With r2SCAN, we obtain for interstitial Mn in cubic Y2O3 [Ia-3] (remark: this charge state isn't settled; may be far off, from a poor partition) a QTAIM charge of the Mn atom with the defect in the -2 charge state of -0.13 e. Calculations on the Mn_Al defect in ordered AlSb0.75As0.25 [P-43m] (alloy with an ordered atomic arrangement) with r2SCAN+rVV10 yield a QTAIM charge of the Mn atom with the defect in the 0 charge state of 0.80 e and a QTAIM charge of the Mn atom with the defect in the -1 charge state of 0.82 e.